Computed values

We ran rev-vdW-DF2 on a parallel bilayer of InSe in AbbA AbbA stacking (under a vertical pressure of 0.5 GPa, sites lettered from the bottom, anions in capitals) (remark: not checked against measurements; sensitive to the choice of valence shells) and found that its energy (enthalpy) relative to AbbA BccB stacking is 122.78 meV per unit cell and its distance from the top atomic plane of the lower layer to the bottom atomic plane of the upper layer is 3.657 angstrom.